Computed values

crystal & case & theory & remark & result \\
\hline
amorphous In-Ga-Zn-O (In:Ga:Zn = 3:2:1) & O atom (neighbours Ga at 1.84 Å (which has 5 O), Ga at 1.87 Å (5 O), Zn at 1.94 Å (5 O); 2.4 Å from the defect) at interstitial H (charge -1; as H on metal; nearest metals In at 1.8 Å, Ga at 2.5 Å, Zn at 2.7 Å, In at 3.0 Å and Ga at 3.1 Å) & r2SCAN ΔSCF & not checked against measurements; a learned potential made the glass; usually not the lowest form at this charge; without the cell's charged background, about 0.2 eV higher per unit of positive charge & O 1s chemical shift in binding energy, referenced to the average of all O sites in the defect-free film -0.46 eV \\
h-boron nitride & complex of N-site O and H at an interstitial site, at the measured lattice, charge 0, atom: O with 3 B at 1.43 to 1.72 Å, part of the defect & HSE06 ΔSCF on r2SCAN geometries & such values missed their lab check & O 1s core-level shift with respect to O_N in the +1 charge state -2.56 eV \\
SiO2 film on the GaN(1-100) substrate & O atom (bonded to 1 Si at 1.60 Å and 1 Ga at 1.83 Å with an angle of 124°; 3.6 Å from the defect's centre; 0.7 Å into the amorphous SiO2 from the interface) at an N vacancy with added 2 H (charge +1; 0.3 Å into the amorphous SiO2 from the interface) in a stack & r2SCAN ΔSCF on HSE06 geometries & atoms' shifts narrowly missed their lab check; one small model of the interface; atoms move off their sites; a lower structure may be missing & ΔEB(O 1s) referenced to the average line position inside the a-SiO2 layer without the defect -0.85 eV \\
clean (-111) face of ZrO2 in the monoclinic phase & O atom (bonded to N, and to Zr of the surface) of intact adsorbed N2O, surface coverage 0.75 nm⁻² & HSE06 ΔSCF on r2SCAN+rVV10 geometries & not checked against measurements; less sure, as electrons probably drifted into a level that the hole pulls down & ΔBE(O 1s) vs. O bonded to N in N2O(g) -0.73 eV \\